First-principles data

Crystal & Symmetry & Functional & Formation energy [eV per atom] & measured \\
\hline
K$_{2}$Si$_{2}$O$_{5}$ & Cc & LAK & -2.74 & formation enthalpy -2508.7 kJ/mol (monoclinic, 298 K) \\
ZnSb2O6 & P42/mnm & RPBE & -1.19 & - \\